Computed values

| Crystal | Symmetry | Method | E_form [eV/atom] |
|---|---|---|---|
| rhombohedral tin antimonide (SnSb7) | R-3, no. 148 | r2SCAN | 0.1 |